1. ZrSnN2Cl2, 2D slab: HSE06@PBE IP 7.80 eV
2. Mo2S3Se, 2D slab: PBEsol (remark: doubtful) IP 5.59 eV
3. Mo2Te3S, 2D slab: HSE06@PBE (remark: doubtful) IP 4.88 eV
4. BiSbTe3, sheet: PBE IP 5.19 eV
5. GeCrTe3, 2D slab, under an in-plane biaxial strain of +1.6%: rSCAN IP 5.32 eV
6. GeBi2STe3, 2D slab, uniaxial strain εyy = +3%, y in-plane and ⊥ shortest lattice vector: PBE (remark: doubtful: the k-points may have missed a band edge, or a crossing of bands) IP 5.31 eV
7. GeBi2Te4, sheet: PBE (remark: doubtful) IP 4.64 eV
8. AgBiCl4, sheet, +2% uniaxial strain along a shortest lattice vector: HSE06@PBE IP 7.42 eV
9. HfSe2, 2D slab, uniaxially strained in-plane by +2.4%, normal to a shortest lattice vector, remaining dimensions unchanged: PBE IP 5.80 eV
10. WSTe, 2D slab: PBE (remark: doubtful) IP 3.88 eV
11. WO2, sheet: LDA IP 6.55 eV
12. LuCl3, 2D slab: revPBE IP 8.23 eV
13. MoSeTe, sheet: PBEsol (remark: doubtful) IP 4.86 eV
14. ZnAl2Se4, sheet: revPBE IP 4.72 eV
15. SnSSe, 2D slab: PBEsol (remark: doubtful) IP 6.29 eV
16. AsI3, sheet: PBE IP 6.29 eV